Calculated properties

formula; case; method; remark; Gibbs free energy of activation ΔG‡ at 25 °C for the greatest climb from the reactants or any previously reached minimum [kJ mol⁻¹]; common logarithm of the transition-state theory (TST) rate per bond per second in 1 molar etchant at 25 °C
aqueous cleavage of the Si-O bond of Si(OSiH3)2(SiH3)-OSiH3 (a cluster model of silicon's native oxide) by F⁻; 3 additional explicit water molecules, 1 M etchant, associative mechanism; ωB97M-V/C-PCM//B3LYP-D4; this method missed its lab check; 67.7; 0.9